[r2SCAN with a full core hole] amorphous In-Zn oxide (In:Zn = 1:3), O atom (neighbours Zn at 1.90 Å (which has 4 O), Zn at 2.02 Å (4 O), Zn at 2.04 Å (4 O), In at 2.07 Å (5 O); 2.38 Å from the defect) at an O vacancy (charge +2; the missing O was bonded to 2 In and 2 Zn; nearest metals Zn at 2.3 Å, Zn at 2.4 Å, In at 2.5 Å, In at 2.6 Å and Zn at 2.9 Å), 1 eV broadening, energy scale calibrated to ZnO's measured peak (remark: such values missed their lab check; a learned potential made the glass): O K-edge onset energy (σ = 0.25 Mb) = 531.88 eV, intensity-weighted mean energy of the O K-edge absorption (528–548 eV) = 538.72 eV, O K-edge XANES peak energy (peak 1 of 3) = 533.3 eV, O K-edge photoabsorption peak location (no. 2 of 3) = 536.0 eV, energy of the 3rd of 3 absorption maxima at the oxygen K edge = 538.0 eV